First-principles data

compound & space group & system & method & remark & result \\
\hline
(112̄0)-oriented HfTi₂C₂N surface & P3m1 & 7.8 Å thick layer & HSE06 hybrid DFT & - & density of electronic states g(E) within roughly 0.2 eV on either side of the Fermi level 0.175 states/eV per atom \\
(100)-oriented intermetallic Ti₂Ga₅ surface & P4/mbm & 4.5 Å thick layer & r²SCAN+SOC & - & density of electronic states g(E) within roughly 0.2 eV on either side of the Fermi level 1.144 states/eV per atom \\
(001)-oriented CrB-type yttrium monosilicide surface & Cmcm & 11.4 Å thick layer & v2-sregTM & - & density of electronic states g(E) within roughly 0.2 eV on either side of the Fermi level 0.517 states/eV per atom \\
Cd4FeOSe4 & I-4 & (100) surface, 9.1 Å film & r2SCAN meta-GGA & doubtful & density of electronic states g(E) within roughly 0.2 eV on either side of the Fermi level 0.174 states/eV per atom \\
intermetallic NiAl₆ & R3̄ & - & DFT (PBEsol) & - & density of electronic states g(E) within roughly 0.2 eV on either side of the Fermi level 0.380 states/eV per atom \\
(110)-oriented intermetallic Ti₃W₂Zn surface & P4/mmm & 9.0 Å thick layer & HSEsol & - & density of electronic states g(E) within roughly 0.2 eV on either side of the Fermi level 0.866 states/eV per atom \\
magnesium cobalt germanide (MgCo₄Ge₆) & I4̄2m & (100)-oriented surface, 9.1 Å thick layer & r2SCAN meta-GGA & - & density of electronic states g(E) within roughly 0.2 eV on either side of the Fermi level 0.420 states/eV per atom; spin polarization P close to the Fermi level -0.49 %; maximum site-projected spin moment 1.518 μ_B \\
(0001)-oriented intermetallic Pt₃Sn surface & P6₃/mmc & 4.6 Å thick layer & vdW-DF2 & - & density of electronic states g(E) within roughly 0.2 eV on either side of the Fermi level 1.056 states/eV per atom \\